Sr2ScMnO5F [Pmmm], on the lattice of Sr2GaMnO5F by PBE -> largest atomic spin magnetic moment 2.296 Bohr magnetons
Ni3Pt [C2/m] by PBEsol -> density of electronic states g(E) within roughly 0.2 eV on either side of the Fermi level 1.631 states/eV per atom, spin polarisation of the electronic states near the Fermi level -71.80 %, largest atomic spin magnetic moment 0.702 Bohr magnetons
Ga2MgGeN4 [I-4], biaxially strained by -0.75% in the (001) plane by PBEsol -> lattice strain Δd/d0 of the (001) planes 0.805 %
Al2B4N5As [Cm] by PBE (remark: doubtful: it includes the strain energy of another functional's geometry) -> formation energy -0.7 eV atom⁻¹